* Mo9NiSi6 (Cm): r2SCAN+rVV10 plasma frequency anisotropy ω_p,mid/ω_p,max along the principal axes 0.96, solar absorptivity of a planar surface 39 %, visible light transmittance of a film 10 nm thick 19 %, −ε_1/ε_2 at 633 nm 0.01, optical reflectivity at a wavelength of 633 nm 58 %, 633 nm reflectivity contrast between light polarizations 4 points